DFT results

With MACE-MPA-0 (machine-learned potential), we obtain for the (010) facet of HfTi7N4 (hafnium titanium nitride) (Imm2, #44) (3.5 Å thick film) a surface energy σ of 2.13 J/m^2.
With PET-OMAD-S (machine-learned potential), we obtain for the (11-20) facet of Hf3ZrBi2P2 (hafnium zirconium bismuth phosphide) (P3m1, #156) (5.7 Å thick film) a surface energy σ of 1.55 J/m^2.